Calculated properties

crystal & symmetry & theory & remark & formation enthalpy [eV atom⁻¹] \\
\hline
Cd2Mg4S5O & Cm & r2SCAN & - & -1.48 \\
SiCl$_4$ & I-42m, No. 121 & rVV10 & - & -1.39 \\
La$_2$AgCu & Amm2, No. 38 & PBEsol & - & -0.15 \\
Ca$_3$Zn$_3$BiP$_2$H$_3$ & R3, No. 146 & r2SCAN & - & -0.70 \\
ordered SrCo$_3$Al$_{1.5}$Ga$_{0.5}$ & P-6m2, No. 187 & SevenNet-0 (machine-learned potential) & - & -0.21 \\
MgLuScIn & F-43m, No. 216 & PBEsol & - & -0.30 \\
Ge$_3$As$_4$ & Fd-3m, No. 227 & PBEsol & - & 0.23 \\
Ta$_4$CuNiAl$_4$ & Amm2, No. 38 & LDA & doubtful: it includes the strain energy of another functional's geometry & -0.26 \\
Nb$_6$Pt$_3$CuNi$_2$ & C2/m, No. 12 & vdW-DF2 & - & -0.36 \\
TiGaTa₂C₄ & P2/m & PET-MAD-S 1.6 (machine-learned potential) & - & -0.37 \\
NaAg2BiBr6 & R3 & PBEsol & - & -0.84 \\
BaGa$_2$Se$_4$ & Cccm, No. 66 & r²SCAN+D4 & - & -1.28 \\